First-principles data

Calculations on substitutional Si on the Hf site adjacent to substitutional Zr on the Hf site (SiHf–ZrHf) in baddeleyite-type HfO2 (charge 0, C1 symmetry) with DFT-r2SCAN (remark: the structure may be metastable in r2SCAN) yield a mean distance from Si to 3 O neighbours (for the defect's Si) of 1.666 Å and a net spin moment of 0 μB.